DFT results

Calculations on a pair made of Ga on a lattice site and P on a lattice site in diamond-cubic germanium (at the measured lattice, charge 0, C3v symmetry, local vibrational mode: the highest of 2, 2-fold degenerate) with DFT (PBEsol) yield a harmonic frequency calculated in the 64-atom host supercell with one k-point of 334 1/cm. Calculations on a pair made of C incorporated on the O sublattice and S incorporated on the O sublattice in monoclinic hafnium oxide in No. 14 (charge +4, at a 3-fold site of O, C1 symmetry, local vibrational mode: the 2nd highest of 3, mainly a stretch of O-C) with DFT (r2SCAN) (remark: its lab check passed, but had no case like this) yield a harmonic vibrational frequency of 1134 1/cm, an ω_harm (¹²C → ¹³C at the defect's C) of 1104 1/cm and a harmonic vibrational frequency with ¹⁸O substituted for ¹⁶O at an O site 1.34 Å from the defect C atom of 1117 1/cm.